According to r2SCAN+rVV10, NaBa2La5Zn18Si6 (space group P4/mmm) has a calculated energy band gap of 0.00 eV. According to hybrid DFT (HSE06), Cs2Cu2HgSeS2 (space group Cmcm) has a calculated energy band gap of 1.01 eV. At the hybrid DFT (HSE06) level, BiAs3O6 (space group P-1) shows a calculated energy band gap of 4.15 eV. At the hybrid DFT (HSE06) level, 15R-SiC (space group R3m) shows a calculated energy band gap of 2.85 eV. When it is measured, the band gap is 2.9 eV (15R, 300 K). According to hybrid DFT (HSE06), Li2CuN (space group P-3m1) has a calculated energy band gap of 0.45 eV. At the HSE06+D3 level, rubidium tin tribromide (space group Pnma) shows a calculated energy band gap of 1.56 eV. According to hybrid DFT (HSE06), Y2HfO5 (space group Pnma) has a calculated energy band gap of 5.29 eV. According to DFT (r2SCAN), Ti4C3Sb2 (space group P-3m1) has a calculated energy band gap of 0.00 eV.